* Ir<sub>2</sub>MgSn<sub>2</sub> [Pmmn], neutral V<sub>Ir</sub> (8-fold site), 30-atom cell: HISS density of states within about 0.4 eV of the Fermi level 0.273 states/eV per atom
* Bi<sub>2</sub>Pd [Fm-3m], neutral V<sub>Bi</sub>, 24-atom cell: PBEsol density of states within about 0.4 eV of the Fermi level 0.456 states/eV per atom
* B<sub>2</sub>Ba<sub>2</sub>CaS<sub>6</sub> [C2/m], (100) face, 9.9 Å film: MS-PBEl (remark: doubtful: it includes the strain energy of another functional's geometry) surface energy 0.4 J/m2
* In4GaP5 [I-4], (100) surface, 18.3 Å film: PBEsol surface energy 1.0 J/m2
* La<sub>7</sub>Sr [Immm]: SevenNet-0 (machine-learned potential) volume 40 Å³/atom
* AuC<sub>2</sub>Na [P4/mmm], (110) face, 13.1 Å film: TASK electron affinity 3.2 eV
* S<sub>2</sub>SeTe<sub>3</sub>Zn<sub>6</sub> [Cm], neutral S<sub>i</sub>, 36-atom cell: HSE06 calculated widest gap near the Fermi level 1.876 eV, calculated gap between filled and empty levels 1.876 eV
* Cu12Al3Ag [C2/m]: PET-OMAD-S (machine-learned potential) (remark: doubtful) formation energy -0.1 eV/atom
* GaSi3Sn4Bi4 [Cm]: HSE06 formation energy 0.3 eV/atom
* V5GaGe2 [I4/mcm]: PBEsol lowest optical phonon at the zone centre (negative if imaginary) 50.25 cm⁻¹
* MgLa3Al [Cmcm]: r²SCAN+D3(BJ)+SOC volume 30 Å³/atom
* aluminium vanadate [C2/m]: r2SCAN lattice constant a 11.68 Å, lattice constant b 3.606 Å, lattice constant c 6.350 Å
* CuSbYb [P6<sub>3</sub>/mmc], Ag<sub>Cu</sub>, 1 in 8: r2SCAN (remark: doubtful: the average over energy may be far from the value at the Fermi level itself, and can even change the other way) density of states within about 0.4 eV of the Fermi level 4.313 states/eV per atom
* N<sub>3</sub>Y<sub>2</sub>Zr [P-3m1]: PBEsol volume 13 Å³/atom
* Ga<sub>2</sub>Mg<sub>6</sub>Pt [P-62m]: PBEsol (remark: without LO-TO splitting) highest zone-center phonon frequency 284 cm-1
* Ir<sub>3</sub>Mg<sub>2</sub>Zr [Cmmm], (010) face, 13.4 Å film: BEEF-vdW surface energy 2.2 J/m2
* CuInSe<sub>4</sub>Si [I-4], Ga<sub>Si</sub>, 1 in 5: r2SCAN lattice constant a 5.806 Å, lattice constant c 10.49 Å, mean distance from the doped site to its 4 nearest neighbours 2.412 Å, change in volume per atom 0.218 %
* ordered Ba<sub>0.5</sub>Sr<sub>0.5</sub>InI<sub>3</sub> [R3]: r2SCAN bulk modulus 13 GPa
* MnNi3Te4 [P-43m]: MACE-MPA-0 (machine-learned potential) (remark: not the ground state) volume 23 Å³/atom
* Au<sub>6</sub>GeMg [P4/mmm], Sn<sub>Ge</sub>, 1 in 4: HSE06 substitution energy -0.6 eV
* Cu<sub>2</sub>HfSc<sub>3</sub> [P4/mmm], (110) face, 4.5 Å film: r2SCAN surface energy 1.3 J/m2
* Co<sub>3</sub>Fe<sub>6</sub>NiPt<sub>2</sub> [P4mm]: TM density of states within about 0.4 eV of the Fermi level 0.759 states/eV per atom, spin polarisation near the Fermi level -56.72 %, largest spin moment on one atom 2.960 μB
* ordered AgCl<sub>0.5</sub>Br<sub>0.5</sub> [Fmm2], (010) face, 17.7 Å film: HSE06 mean distance to the nearest neighbour 2.606 Å, distance between the film's outermost nuclei 16.84 Å, shortest distance between two atoms 2.552 Å
* CaLa2Zn [P4mm], (110) surface, 7.7 Å film: HSE06 (remark: doubtful: it includes the strain energy of another functional's geometry) surface energy 0.7 J/m2
* CoFe<sub>2</sub>Ni<sub>2</sub>Pt<sub>5</sub> [P2/m], neutral V<sub>Co</sub>, 40-atom cell: r2SCAN density of states within about 0.4 eV of the Fermi level 0.738 states/eV per atom, spin polarisation near the Fermi level -56.13 %, net spin moment of the cell 47.42 μB, largest spin moment on one atom 3.404 μB
* AuMgRbTe<sub>2</sub> [Cmme]: MACE-MPA-0 (machine-learned potential) formation energy -0.8 eV/atom
* CdS<sub>2</sub>Se<sub>4</sub>Zn<sub>5</sub> [P1], In<sub>Zn</sub> (site 5 of 5), 1 in 10: r2SCAN substitution energy 1.5 eV
* sodium carbide [Immm], Ba<sub>Na</sub>, 1 in 16: AM05 (remark: doubtful: the moment doesn't fit the electron count, so bands are partly filled on this k-mesh) net spin moment of the cell 0.524 μB, largest spin moment on one atom 0.023 μB
* Al<sub>8</sub>AsN<sub>4</sub>P<sub>3</sub> [Cm]: PBEsol energy of mixing from Al2NP and Al2NAs in the Pmn21 structure 3.176 meV/atom
* AlGeMn<sub>4</sub> [Pmc2<sub>1</sub>], neutral Mn<sub>Al</sub>, 24-atom cell: HISS density of states within about 0.4 eV of the Fermi level 0.338 states/eV per atom, spin polarisation near the Fermi level -33.61 %, net spin moment of the cell 65.69 μB, largest spin moment on one atom 4.136 μB
* D019 SnTi<sub>3</sub>, Ir<sub>Sn</sub>, 1 in 6: vdW-DF-C09 density of states within about 0.4 eV of the Fermi level 1.244 states/eV per atom
* Ta<sub>3</sub>W<sub>4</sub> [I4/mmm], (101) face, 9.5 Å film: r2SCAN work function 4.1 eV